Within DFT-r2SCAN, AgP3O9 (#20) is found to have an energy above the convex hull of 70 meV/atom, an atomization energy per atom of 4.72 eV atom⁻¹ and a theoretical density of 3.60 g/cm³.
Within DFT-r2SCAN, Ca2Pt4Ge3Si (P-4m2) is found to have a calcium electric field gradient (V_zz) of 0.71 ×10²¹ V/m², an electric field gradient asymmetry η at the calcium nucleus of 0.25, a modulus of the calcium nuclear quadrupole coupling e²Qq/h of 0.704 MHz, a highest ν_NQR(Ca) of 0.150 MHz, a silicon electric field gradient (V_zz) of -2.51 ×10²¹ V/m² and an electric field gradient asymmetry η at the silicon nucleus of 0.00.